First-principles data

## MoSe2 [P-6m2, hexagonal]
r2SCAN+rVV10 and r2SCAN results
dominant Raman mode frequency: 246 1/cm
area fraction of the most intense Raman line in per cent: 70
scattering efficiency of the strongest Raman line: 1700 ×10⁻⁹ per cm per sr
total Raman scattering efficiency: 2500 ×10⁻⁹ per cm per sr
average ion-clamped dielectric constant: 11.19
measured: MoSe2 (2H, P63/mmc): electronic permittivity = 17.1 (in the basal plane, infrared reflectivity)

## HgMgSeS [R3m, rhombohedral]
r2SCAN+rVV10 and r2SCAN results
dominant Raman mode frequency: 251 1/cm
area fraction of the most intense Raman line in per cent: 35
scattering efficiency of the strongest Raman line: 430 ×10⁻⁹ per cm per sr
total Raman scattering efficiency: 1200 ×10⁻⁹ per cm per sr
average ion-clamped dielectric constant: 6.60